Bi2Sb4Te9 (P1), neutral Bi vacancy (site 2 of 2), 30-atom cell, from the pure elements by r²SCAN+D3(BJ) -> energy of formation 1.95 eV